Calculated properties

We ran SevenNet-0 (machine-learned potential) on K₂TaNb₅O₁₆ (P1, No. 1) and found that its lowest optical phonon at the zone centre (negative if imaginary) is 67.02 cm⁻¹.